DFT results

transition-state theory on RPBE//r2SCAN+rVV10 gives the reaction Ga(CH3)2* + H* → GaCH3* + CH4(g) (elimination from an adsorbed fragment; the group's CH3 leaves with the other site's H) at two bonded surface atoms (Al-H and N-Ga(CH3)2) on otherwise clean AlN(101̄0) surface (cell cross-section 1.23 nm² parallel to the surface) (remark: not checked against measurements; the forward barrier counts from a state in which a bond has already changed; the surface rearranged as it relaxed) a common logarithm of the rate constant in s⁻¹ for going from an intermediate over the barrier at 1100 °C of 8.1, a common logarithm of the rate constant in s⁻¹ for going from an intermediate over the barrier at 1350 °C of 9.0 and a common logarithm of the rate constant in s⁻¹ for going from an intermediate over the barrier at 1600 °C of 9.7. r2SCAN predicts that Al replacing La next to Hf replacing La in hexagonal lanthanum sesquioxide (charge -1, C1 symmetry, local vibrational mode: the highest of 4 found about its light atoms, mainly a stretch of O-Al) (remark: its lab check passed, but had no case like this) has a harmonic frequency of 732 1/cm and a harmonic LVM frequency with one ¹⁶O located 1.77 Å from the defect Al replaced by ¹⁸O of 711 1/cm. rev-vdW-DF2//r2SCAN+rVV10 gives the reaction O-Si(OEt)3* + H2 → O-SiH(OEt)2* + EtOH (co-reactant's ligand exchange; following O-H* + Si(OEt)4 → O-Si(OEt)3* + EtOH; the grafted Si is bonded to one O of the surface) on α-cristobalite SiO₂(101) with a single-silanol density of 4.9 nm⁻² (calculated in a cell of 1.63 square nanometers) (remark: not checked against measurements) a binding energy of the reactant to the surface (negative if bound) of -0.06 eV, an E(separated products) − E(separated reactants) of 1.25 eV, a reaction energy ΔEr before product desorption, referenced to the separated reactants of 0.77 eV and a desorption energy of the gaseous byproduct of 0.48 eV. r2SCAN+rVV10 predicts that a surface Ir atom (bonded to 9 Ir, and to C and Co of the adsorbate; 0.2 Å above the adsorbate-free surface's top heavy atom) beside reacted Co(CO)3(NO) (split into C2CoNO3 (on Ir) and CO (on Ir)) on bare Ir(111) (coverage 0.98 per nm²) (remark: other products may be lower) has a minimum Ir–Ir bond length of 2.68 Å, a longest Ir–Ir bond length of 2.84 Å, an Ir–C bond length to the adsorbate of 1.99 Å and an Ir–Co bond length to the adsorbate of 2.56 Å.